First-principles data

- Sc5InN6 (space group C2/m): RPBE me* 0.27 m0
- Hf2ZrTiO8 (space group #38): r2SCAN+rVV10 (remark: doubtful) me* 2.48 m0
- HfO2 (space group P42/nmc), -3.6% biaxial strain in the (100) plane: DFT (LDA) me* 0.66 m0
- HfZrS2Se2 (space group #8): PBE+D3(BJ) (remark: doubtful) me* 0.50 m0
- Cd2SeSO8 (space group #38), ε_biax = +1.6% in the (001) plane, all other strains zero: GLLB-SC me* 0.48 m0
- Ba2MgF6 (space group #164): DFT-PBE me* 0.50 m0
- CsCaF3 (space group #221), at the lattice parameters of CsPbF3: DFT-PBEsol me* 0.48 m0
- MgTlH3 (space group #221): DFT (LDA) me* 0.24 m0
- YNbO4 (space group #115): DFT-r2SCAN (remark: doubtful) me* 0.68 m0
- SrPbTi2O6 (space group Pmm2), +3% shear strain between [001] and [100]: DFT-r2SCAN (remark: doubtful) me* 0.78 m0
- alpha-Si3N4, (0001) biaxial strain, ε = +1%: DFT-PBEsol me* 0.72 m0; vs measured: Si3N4 (amorphous): electron mass 0.5 m_e (film, approximate value)
- CaCdAsI (space group Pmm2): PBE+SOC me* 0.22 m0